C5H12CdCl3N [Cc] by r2SCAN+rVV10 → switching barrier upper bound 579 meV/atom, non-polar reference's energy above the crystal 310 meV/atom
CaRh6As4 [P-6m2] by r²SCAN → nearest neighbours (Rh–As) 2.43 Å, nearest neighbours (Ca–As) 3.02 Å
AgScP2O7 [C2] by r²SCAN → largest shear thickness coupling k2 11.9 %, largest clamped film e31f 0.90 C/m², largest harvesting figure 6.9 GPa
Ca<sub>2</sub>P<sub>2</sub>S<sub>6</sub> [P2<sub>1</sub>/c, monoclinic] by r²SCAN → highest phonon frequency 625 cm-1, highest longitudinal phonon frequency at gamma 625 cm-1, mean phonon frequency 257 cm-1, Debye temperature of the mean phonon frequency 493 K, widest phonon gap 105 cm-1, zero point energy 47.8 meV/atom